Within HSE06 hybrid DFT, interstitial C near the interfaces of SiO2 on 4H-SiC(0001) and (000-1) (6.1 Å into the 4H-SiC from interface 2, the C face, (000-1), of 4H-SiC against SiO2, bonded to 1 C + 2 Si at charge +2, bonded to 4 Si at charge -2) (remark: one site in one model; this method missed its lab check) is found to have a (+1/0) charge transition level above the VBM of 4H-SiC of 1.52 eV, a +1/0 ionization level below the CBM of 4H-SiC of 1.61 eV, an ε(+1/0) − E_VBM, a-SiO2 of 3.97 eV and a CTL (+1/0) depth below the a-SiO2 CBM of 3.50 eV.